At the HSE06 hybrid DFT level, a 2D form of Mo₃Se₅S (+0.75% biaxial strain in its plane) (remark: doubtful) shows an electron affinity of 4.1 eV.